| Crystal | Symmetry | Functional | Energy of formation [eV/atom] | experiment |
|---|---|---|---|---|
| tetragonal CrAsO$_{4}$ | I4$_{1}$md | HSE06 | -1.68 | CrAsO4 (phase not stated): formation enthalpy = -1062.1 kJ/mol (298.15 K) |
| tetragonal TiTa$_{2}$Nb$_{2}$Ni$_{14}$Te | I4mm | r2SCAN | -0.26 | - |
| monoclinic Sr$_{2}$ZnTaO$_{5}$F | Pc | r2SCAN+rVV10 | -3.12 | - |
| rhombohedral HfO$_{2}$ | R-3 | r2SCAN | -3.69 | HfO2 (phase not stated): formation enthalpy = -271 kcal/mol, or -3.92 eV/atom (298 K) |
| Sm2Zr2O7 | Fd-3m | r2SCAN | -3.78 | formation enthalpy = -4130 kJ/mol (298 K) |
| orthorhombic KLaFe$_{4}$Co$_{2}$ | Amm2 | r2SCAN | 0.47 | - |
| orthorhombic Ca$_{3}$Ir$_{3}$In | Cmcm | r2SCAN | -0.51 | - |
| orthorhombic YTh$_{2}$GeSi$_{4}$ | Amm2 | HSE06 | -0.69 | - |
| rhombohedral K$_{14}$Zn$_{3}$As$_{6}$O | R-3 | r2SCAN+rVV10 | -0.61 | - |
| orthorhombic LiCa$_{2}$AlSi$_{2}$ | Pmc2$_{1}$ | r2SCAN | -0.52 | - |
| monoclinic Si$_{9}$O$_{4}$N$_{7}$ | P2$_{1}$ | r2SCAN | -1.68 | - |
| Sc6V7W2N5 | P4/nmm | r2SCAN | -1.07 | - |
| monoclinic GaAl$_{2}$N$_{3}$ | Cc | r2SCAN | -1.30 | - |
| trigonal Ti$_{2}$Ag$_{3}$C | P-3m1 | r2SCAN | -0.36 | - |
| Hf2PdN | P4/nmm | r2SCAN | -1.25 | - |
| trigonal Rb$_{2}$Hf$_{6}$N$_{9}$ | P-31m | r2SCAN | -1.55 | - |
| CaScAl | I4/mmm | r2SCAN | -0.16 | - |
| tetragonal Pr$_{2}$Y$_{3}$Pt$_{2}$Bi | I-42m | r2SCAN | -0.99 | - |
| Ba24Th7PaSbS55 | Cm | r2SCAN+rVV10 | -2.01 | - |
| hexagonal Rh$_{5}$Ge$_{3}$ | P6$_{3}$/mcm | r2SCAN | -0.40 | - |
| monoclinic RbNi$_{4}$Pb$_{4}$Bi$_{8}$ | P2$_{1}$ | r2SCAN | -0.06 | - |
| MgNi6SnN2 | Fm-3m | r2SCAN | -0.14 | - |
| BaLaAg10 | Pmmm | r2SCAN | -0.16 | - |
| Ra2Pt | R3m | r2SCAN+rVV10 | -0.44 | - |
| Li2As7Te12 | Cm | r2SCAN | -0.12 | - |
| triclinic NaTl$_{7}$U$_{2}$O$_{10}$ | P1 | r2SCANh | -1.91 | - |
| orthorhombic CuHgTeBr | Pmma | HSE06+D3 | -0.29 | - |
| Zr2CdN | P63/mmc | PBEsol | -1.08 | - |
| tetragonal Sc$_{2}$W$_{7}$ | I4/mmm | r2SCAN | 0.07 | - |
| monoclinic Na$_{3}$Ti$_{6}$O$_{14}$ | Pm | r2SCAN | -2.95 | - |
| rhombohedral Ba$_{3}$As$_{2}$Se$_{6}$ | R3c | r2SCAN+rVV10 | -1.41 | - |
| corundum-type Mg$_{4}$Ta$_{2}$O$_{9}$ | - | HSE06 | -2.93 | - |